trigonal LiYSeTe (space group P3m1, trigonal) by DFT (r2SCAN) → cell volume per atom 28.4 Å3/atom
orthorhombic TaW$_{5}$Li$_{4}$ (space group Cmmm, orthorhombic) by MACE-MPA-0 (machine-learned potential) → ΔE$_{f}$ 0.50 eV atom⁻¹
Ta5Pt (space group C2/m) by SevenNet-0 (machine-learned potential) → ΔE$_{f}$ -0.28 eV atom⁻¹
tetragonal Ga$_{5}$NP$_{4}$ (space group I$\bar{4}$, tetragonal) by DFT (PBEsol) → effective mass of electrons 0.11 m_0